Task: estimate the r2SCAN-D4/SMD//B3LYP-D4 result for the aqueous cleavage of the Ga-N bond of Ga(OH)2(H2O)-NHGa(OH)2(H2O) (a cluster model of GaN) by H2O2 (keeping its O-O bond) (3 further explicit waters, etchant at 1 mol/L, a path on which the metal first binds the new group) (remark: this method missed its lab check; the change with temperature is unreliable; the metal has fewer neighbors than in many solids, so may react far more easily than its film; the metal may hold too few waters; ωB97M-V's barriers on metals are below measured ones; forms with a further bridge, which can be much lower, were left out).
Answer: decadic logarithm of the Eyring–Polanyi rate per bond in s⁻¹ at 80 °C with etchant at 1 mol dm⁻³ 1.7

Task: estimate the LC-ωPBE-D3(BJ)/SMD//B3LYP-D4 result for H3PO4-mediated Si–O bond hydrolysis in Si(OSiH3)2(OH)–OH (SiO2 cluster model) in water (3 additional explicit H₂O, etchant at 1 mol L⁻¹, associative reaction path) (remark: this method missed its lab check; the change with temperature is unreliable).
Answer: decadic logarithm of the Eyring–Polanyi rate per bond in s⁻¹ at 80 °C with etchant at 1 mol dm⁻³ 0.1 and decadic logarithm of the Eyring–Polanyi rate per bond in s⁻¹ at 160 °C with etchant at 1 mol dm⁻³ 0.4

Q: What does PBE0-D3(BJ)/SMD//B3LYP-D4 give for the aqueous cleavage of the Si-N bond of Si(OSiH3)(NH2)2-NHSiH3 (a cluster model of silicon oxynitride) by HF2⁻ with NH4⁺ (3 further explicit waters, etchant at 1 mol/L, its parts already together, associative path) (remark: this method missed its lab check; the change with temperature is unreliable; probably overstates the barrier, as another protonated group would leave first; another path, with a much lower barrier, may be taken instead; ωB97M-V's Si-N barriers are far below those from measured etch rates)?
A: The decadic logarithm of the Eyring–Polanyi rate per bond in s⁻¹ at 80 °C with the pre-formed etchant complex at 1 mol dm⁻³ is 4.3.

Task: estimate the ωB97M-V/C-PCM//B3LYP-D4 result for the aqueous reaction of the OH⁻ ion with Sn(OH)3-NHSn(OH)3 (a model cluster for the oxidised surface of tin nitride) that breaks the Sn–N bond (1 M etchant, +3 explicit H2O, hydrolytic cleavage) (remark: this method missed its lab check; the change with temperature is unreliable; the metal has fewer neighbors than in many solids, so may react far more easily than its film; the metal may hold too few waters; ωB97M-V's barriers on metals are below measured ones; forms with a further bridge, which can be much lower, were left out).
Answer: decadic logarithm of the Eyring–Polanyi rate per bond in s⁻¹ at 80 °C with etchant at 1 mol dm⁻³ 3.9

Q: What does ωB97M-V/C-PCM//B3LYP-D4 give for Si-Ge bond oxidation by H2O2 + HF in water (SiGe, cluster model SiH(GeH3)2-GeH3) (3 extra waters included explicitly, relative to the preassociated etchant at 1 M, multistep oxidation path) (remark: this method missed its lab check; the change with temperature is unreliable; ωB97M-V's barriers for Ge and SiGe are far above those from measured etch rates)?
A: The decadic logarithm of the Eyring–Polanyi rate per bond in s⁻¹ at 80 °C with the pre-formed etchant complex at 1 mol dm⁻³ is -10.9.

Q: What does PBE0-D3(BJ)/SMD//B3LYP-D4 give for Zr-N scission by HCl at an oxidized Zr nitride surface (aqueous, cluster model Zr(OH)3-NH2) (3 more waters included explicitly, 1 mol dm⁻³ etchant with its components already associated, metal first takes up the new ligand) (remark: this method missed its lab check; the metal has fewer neighbors than in many solids, so may react far more easily than its film; the metal may hold too few waters; ωB97M-V's barriers on metals are below measured ones)?
A: The decadic logarithm of the Eyring–Polanyi rate per bond in s⁻¹ at 25 °C with the pre-formed etchant complex at 1 mol dm⁻³ is 3.0.

Task: estimate the PBE0-D3(BJ)/SMD//B3LYP-D4 result for NH3-assisted hydrolysis of the Si–N bond in the silicon nitride cluster model Si(NH2)2F-N(SiH3)2 in aqueous solution (3 additional explicit H₂O, etchant at 1 mol L⁻¹, associative reaction path) (remark: this method missed its lab check; the change with temperature is unreliable; probably overstates the barrier, as another protonated group would leave first; ωB97M-V's Si-N barriers are far below those from measured etch rates).
Answer: decadic logarithm of the Eyring–Polanyi rate per bond in s⁻¹ at 80 °C with etchant at 1 mol dm⁻³ 2.1

Task: estimate the ωB97M-V/C-PCM//B3LYP-D4 result for the aqueous cleavage of the Si-H bond of Si(SiH3)2(OH)-H (a cluster model of silicon) by OH⁻ with N(CH3)4⁺ (3 further explicit waters, etchant at 1 mol/L, its parts already together, associative path) (remark: this method missed its lab check; the change with temperature is unreliable; rough, as its top isn't a saddle).
Answer: decadic logarithm of the Eyring–Polanyi rate per bond in s⁻¹ at 80 °C with the pre-formed etchant complex at 1 mol dm⁻³ 5.3